Sc3Ge4 [Cmcm] / r2SCAN / net spin moment 0.00 μB/atom
AuSO4 [Pbca] / r2SCAN+rVV10 / net spin moment 0.00 μB/atom
Ti5NbRh6 [Immm] / r2SCAN / net spin moment 0.00 μB/atom
La3Ga [Pm-3m] / r2SCAN / net spin moment 0.00 μB/atom
Li2CuZn2 [R-3m] / r2SCAN / net spin moment 0.00 μB/atom
Gd3As2Te [P-3m1] / r2SCAN+rVV10 (remark: the magnetic order is undecided) / net spin moment 0.00 μB/atom
InPF6 [R-3m] / r2SCAN / net spin moment 0.00 μB/atom
SrAg [Pnma] / r2SCAN+rVV10 / net spin moment 0.00 μB/atom
Zr4CN3 [R-3m] / r2SCAN / net spin moment 0.00 μB/atom
LaZnC [C2/m] / PBEsol / net spin moment 0.00 μB/atom
Pd5B [C2/m] / r2SCAN / net spin moment 0.00 μB/atom
CaTmIn6 [P4/mmm] / r2SCAN (remark: 4f moments left out) / net spin moment 0.00 μB/atom
Ba2Ti3Nb4O18 [P21/c] / r2SCAN+U / net spin moment 0.00 μB/atom
Ba3SiO5 [I4/mcm] / HSE06 / net spin moment 0.00 μB/atom
Mo5GeB2 [I4/mcm] / LDA / net spin moment 0.00 μB/atom
PrNi5B2 [P4/mmm] / r2SCAN (remark: 4f moments left out) / net spin moment 0.00 μB/atom
Sc2I3 [C2/m] / vdW-DF3-opt2 / net spin moment 0.00 μB/atom
Sr3ZrSn12O16 [P1] / r2SCAN / net spin moment 0.00 μB/atom
SrLa2Te4 [I-42d] / r2SCAN+rVV10 / net spin moment 0.00 μB/atom
MgZn2Te2S [Imm2] / r2SCAN+rVV10 / net spin moment 0.00 μB/atom
CeTi2O6 [C2/c] / r2SCAN / net spin moment 0.00 μB/atom
KCu4Se2 [R-3m] / r2SCAN / net spin moment 0.00 μB/atom
Er2Ru3Ge5 [Ibam] / r2SCAN (remark: 4f moments left out) / net spin moment 0.00 μB/atom
Cs3In2I7 [I4/mmm] / r2SCAN+rVV10 / net spin moment 0.00 μB/atom